PdCr(NH₃)₄O₄ in I4₁/amd
functional: r2SCAN+rVV10
rigidity modulus: 9.3 GPa
E: 25.6 GPa
Poisson ratio: 0.38
volumetric mass density: 2.42 g/cm^3
hydrostatic bulk modulus: 33.2 GPa
universal anisotropy index (5G_V/GR + KV/KR − 6): 11

Ta₂NiTe₆ (tantalum nickel telluride) in C2/m
functional: r2SCAN+rVV10
remark: metallic, and in good metals electrons carry most of the heat
ratio of bulk modulus to shear modulus: 2.63
longitudinal wave speed cL: 2.45 km s⁻¹
transverse sound velocity: 1.23 km s⁻¹
average speed of sound: 1.38 km s⁻¹
TD: 137 K
minimum lattice thermal conductivity κ_min: 0.30 W/m-K

La₂PdCu₄Ge₃ (lanthanum palladium copper germanide) in P-4m2
functional: r²SCAN
(ρλ)_max (worst transport axis): 28.3 ×10⁻¹⁶ Ω m²

YMgZn₃ intermetallic in Cmcm
functional: r²SCAN
bulk modulus K: 65 GPa